Calculations on Cs2H2FCl3 [Fmm2] (uniaxially strained by -2.4% along [100]) with DFT-r2SCAN yield an a-axis length of 8.541 Å, a lattice parameter b of 10.04 Å, a unit cell dimension c of 10.38 Å, a crystal density of 2.932 g/cc, a nearest-neighbor distance averaged over all atoms of 1.928 Å and a smallest first-neighbour distance of cesium of 3.469 Å.